AuAs3Te4 (I4/mmm, #139) by r2SCAN+rVV10 → CIE L* 95, CIELAB a* 0.00, CIELAB b* 0.00, CIE 1976 a,b chroma 0.00
intermetallic Sc5Rh4Pt (P4/mmm, #123) by DFT-r2SCAN → CIE L* 73, CIELAB a* 7, CIELAB b* 23, CIE 1976 a,b chroma 24
yttrium manganese ruthenium silicide Y2MnRuSi2 (P-4m2, #115) by DFT-r2SCAN → CIE L* 74, CIELAB a* 5, CIELAB b* 6, CIE 1976 a,b chroma 7
Sr2RuPtIn4 (Amm2) by DFT-r2SCAN → CIE L* 76, CIELAB a* 2, CIELAB b* 2, CIE 1976 a,b chroma 3
intermetallic HoIrSn (P-62m, #189) by DFT-r2SCAN → CIE L* 72, CIELAB a* 0.00, CIELAB b* -5, CIE 1976 a,b chroma 5
intermetallic CaMgAu2Al (I-4m2, #119) by DFT-r2SCAN → CIE L* 89, CIELAB a* 1, CIELAB b* 9, CIE 1976 a,b chroma 9
molybdenum nickel silicide MoNi2Si3 (Pmc2_1, #26) by DFT-r2SCAN → CIE L* 74, CIELAB a* 0.00, CIELAB b* 3, CIE 1976 a,b chroma 3
barium copper silicide BaCu4Si2 (I4/mcm, #140) by DFT-r2SCAN → CIE L* 69, CIELAB a* -1, CIELAB b* -4, CIE 1976 a,b chroma 4
YSn2Te4 (Cmcm) by r2SCAN+rVV10 → CIE L* 75, CIELAB a* 4, CIELAB b* 0.00, CIE 1976 a,b chroma 4
Ti2NiPdAu2Al2 (P-4m2, #115) by DFT-r2SCAN → CIE L* 71, CIELAB a* 2, CIELAB b* -6, CIE 1976 a,b chroma 6
Ni3PtSi4 (Pmm2) by DFT-r2SCAN → CIE L* 77, CIELAB a* 0.00, CIELAB b* 3, CIE 1976 a,b chroma 3
La5Ga2Sn5 (C2/m) by DFT-r2SCAN → CIE L* 76, CIELAB a* 1, CIELAB b* 2, CIE 1976 a,b chroma 2
intermetallic HfZrZn (I4mm, #107) by DFT-r2SCAN → CIE L* 79, CIELAB a* 1, CIELAB b* 1, CIE 1976 a,b chroma 1
SrLa2Rh4As4 (Pmmm) by DFT-r2SCAN → CIE L* 74, CIELAB a* 0.00, CIELAB b* 3, CIE 1976 a,b chroma 3
lanthanum nickel gold germanide La2NiAu3Ge4 (P-4m2, #115) by DFT-r2SCAN → CIE L* 78, CIELAB a* 0.00, CIELAB b* 6, CIE 1976 a,b chroma 6
intermetallic Ba2Pd2Zn15 (R-3m, #166) by DFT-r2SCAN → CIE L* 86, CIELAB a* -2, CIELAB b* 3, CIE 1976 a,b chroma 4